crystal	method	remark	activation energy Ea (reference: reactants adsorbed separately) [eV]
conversion of adsorbed AlH(CH3)2Br and adsorbed TaBr4 into adsorbed Ta(CH3)Br4 and adsorbed AlH(CH3)Br on Al-terminated Al3Ta(110)	optB88-vdW//rev-vdW-DF2	the same calculation in rev-vdW-DF2 missed its lab check; a lower path, on which other bonds change too, may exist; only an estimate, as no saddle converged	2.25